Formula  Symmetry  Case  observed  Theory  Remark  Result
Be2SnPbAs4  I-4, No. 82  pressure: 4 GPa  -  HSE12s  -  calculated E_gap 0.51 eV
Ru2AgNiAl4  P4mm, No. 99  -  -  WC  -  calculated E_gap 0.00 eV
Mn6Te5S  R32, No. 155  -  -  DFT-r2SCAN  not the ground state; doubtful: it relaxed to a cell whose proportions differ from the given one's by over 8%  electronic DOS in a window of about ±0.4 eV centered on the Fermi energy 0.215 states/eV per atom; spin polarization near the Fermi level 6.33 %; largest local magnetic moment (spin contribution) 4.365 μB
strontium dioxide (SrO2)  I4/mmm, No. 139  pressure: 6 GPa  SrO2 (I4/mmm) at ambient pressure: density = 4.78 g/cm³; SrO2 (tetragonal CaC2 type, I4/mmm) at ambient pressure: a = 3.567, c = 6.616 Å  DFT-HSE06  -  unit cell dimension a 3.486 angstrom; length of lattice vector c 6.515 angstrom; crystallographic density Dx 5.019 g/cc; nearest-neighbor distance averaged over all atoms 1.819 angstrom; shortest center-to-vertex distance in the O coordination polyhedron 1.466 angstrom; maximum first-shell bond length around oxygen 1.466 angstrom
Rh6NiPt  Cmmm, No. 65  -  -  DFT-HSE06  -  electronic DOS in a window of about ±0.2 eV centered on the Fermi energy 0.677 states/eV per atom; spin polarization near the Fermi level 2.56 %; largest local magnetic moment (spin contribution) 1.433 μB
VCuSn2  P4/mmm, No. 123  -  -  DFT-PBEsol  not the ground state; doubtful  incompressibility 109 GPa
Ba3PbS4  P4/mmm, No. 123  -  -  mBJ  -  electron effective mass m* 0.32 mₑ
Hf2S2SeTe  Cm, No. 8  pressure: 4 GPa  -  r²SCAN+D3(BJ)  -  unit cell dimension a 13.31 angstrom; unit-cell edge length b 3.667 angstrom; length of lattice vector c 6.329 angstrom; crystallographic density Dx 7.537 g/cc; nearest-neighbor distance averaged over all atoms 2.580 angstrom; shortest center-to-vertex distance in the Te coordination polyhedron 2.832 angstrom
WRu  Pm-3m, No. 221  -  WRu (phase not stated): band gap = 0 eV (a metal, no gap)  DFT-HSE06  -  calculated E_gap 0.00 eV
FePtB2  Amm2  on the lattice of FeCoB2  -  DFT (LDA)  -  electronic DOS in a window of about ±0.2 eV centered on the Fermi energy 0.523 states/eV per atom; mean Fermi velocity ⟨vF⟩ 2.790 10⁵ m/s; spin polarization near the Fermi level -22.49 %; largest local magnetic moment (spin contribution) 0.328 μB
Y2Ni3InGe4  P-4m2  -  -  DFT-PBEsol  -  calculated E_gap 0.00 eV
La5P4Sb  R-3m, No. 166  -  -  DFT-r2SCAN  -  calculated E_gap 0.00 eV
Mg3LiCu2  P4/mmm, No. 123  lattice fixed to that of Mg3LiAg2  -  OFR2  -  calculated E_gap 0.00 eV
PdCo2Pt5Ni2  P2/m, No. 10  -  -  DFT (LDA)  -  calculated E_gap 0.00 eV
Ba4Hf3O10  I4/mmm, No. 139  -  -  B1WC  -  calculated smallest direct gap 5.125 eV
Ir3Co2  I4/mmm, No. 139  -  -  PET-OMat-S (machine-learned potential)  without LO-TO splitting  top zone-centre optical mode 245 cm⁻¹
CuHgScTe3  Cm, No. 8  -  -  DFT-HSE06  -  calculated E_gap 1.56 eV
FePd4Ni4  C2/m, No. 12  -  -  SevenNet-l3i5 (machine-learned potential)  -  lowest zone-center optical phonon frequency (negative if imaginary) 31.30 cm⁻¹
Be2HgSSe2  Cmc2_1, No. 36  -  -  DFT-PBEsol  -  Debye temperature from elastic constants 311.2 K
Li4Cu5  I4/mmm, No. 139  -  -  DFT-PBEsol  -  electronic DOS in a window of about ±0.2 eV centered on the Fermi energy 0.290 states/eV per atom
NbSeSH  R3m  -4.5% uniaxial strain along [11-20]  -  rVV10  -  calculated E_gap 1.34 eV
TaMn2Ga  P4/mmm, No. 123  biaxially strained by +3.6% in the (001) plane  -  DFT (LDA)  -  calculated E_gap 0.00 eV
6R-tantalum disulphide  R3m, No. 160  -  -  rev-vdW-DF2  -  electronic DOS in a window of about ±0.2 eV centered on the Fermi energy 0.577 states/eV per atom
KPrS2  R-3m, No. 166  -  -  DFT-PBEsol  doubtful: the cells may be in different spin or electronic states, so their differences needn't come from the stated change  electronic DOS in a window of about ±0.2 eV centered on the Fermi energy 2.063 states/eV per atom; mean Fermi velocity ⟨vF⟩ 0.432 10⁵ m/s
Zn2PSb3  Cmc21  -  -  DFT-PBEsol  -  electronic DOS in a window of about ±0.4 eV centered on the Fermi energy 0.230 states/eV per atom
PoSe2  R-3m, No. 166  +3% uniaxial deformation along [1-100]  -  DFT-HSE06  -  calculated E_gap 0.68 eV
La3Cu3Bi4  I-43d, No. 220  +2% uniaxial deformation along [110]  -  PET-OMAD-S (machine-learned potential)  -  cell volume per atom 25.0 Å³ per atom
CsMnO2  Fd-3m, No. 227  -  -  DFT-HSE06  -  total magnetic moment per atom 1.00 μB/atom
CoI3  C2/m, No. 12  -1.6% uniaxial deformation along [010]  -  r²SCAN+rVV10  -  unit cell dimension a 6.674 angstrom; unit-cell edge length b 11.32 angstrom; length of lattice vector c 6.834 angstrom; crystallographic density Dx 5.933 g/cc; nearest-neighbor distance averaged over all atoms 2.584 angstrom; shortest center-to-vertex distance in the I coordination polyhedron 2.583 angstrom
Cs3Rb2AuSbAs  R3m, No. 160  -  -  DFT-HSE06  -  electron effective mass m* 0.21 mₑ
In5Ga3Se7S  P3m1  +1.6% biaxial strain in the (0001) plane  -  HSE06+D3  -  cell volume per atom 28.4 Å³ per atom
ZrNbMo2Cr4C4  I4mm, No. 107  pressure: 7.5 GPa  -  DFT-PBEsol  -  calculated E_gap 0.00 eV